Calculated properties

Calculations on CrAsS (P2_13, cubic) with DFT (r2SCAN) (remark: without LO-TO splitting) yield a highest phonon wavenumber at q = 0 (without LO–TO splitting) of 357 1/cm.
Calculations on Mg7NiSi4O16 (P-1) with r²SCAN+U (remark: without LO-TO splitting) yield a highest phonon wavenumber at q = 0 (without LO–TO splitting) of 983 1/cm.
Calculations on Ti3O3N2 (Cmc2_1, orthorhombic) with DFT (r2SCAN) (remark: without LO-TO splitting) yield a highest phonon wavenumber at q = 0 (without LO–TO splitting) of 816 1/cm.
With DFT (r2SCAN), we obtain for LaZnPO (R-3m, rhombohedral) (remark: without LO-TO splitting) a highest phonon wavenumber at q = 0 (without LO–TO splitting) of 416 1/cm.
With r²SCAN+U, we obtain for BiCo2BP2O10 (P21/m) (remark: without LO-TO splitting) a highest phonon wavenumber at q = 0 (without LO–TO splitting) of 1164 1/cm.
Calculations on Hf2Mn (Fd-3m, cubic) with DFT (r2SCAN) (remark: without LO-TO splitting) yield a highest phonon wavenumber at q = 0 (without LO–TO splitting) of 225 1/cm.
With r²SCAN+U, we obtain for CoGa2TiO6 (R3, rhombohedral) (remark: without LO-TO splitting) a highest phonon wavenumber at q = 0 (without LO–TO splitting) of 694 1/cm.
Calculations on hexagonal CsNiF3 (P6_3/mmc, hexagonal) with r²SCAN+U (remark: without LO-TO splitting) yield a highest phonon wavenumber at q = 0 (without LO–TO splitting) of 460 1/cm.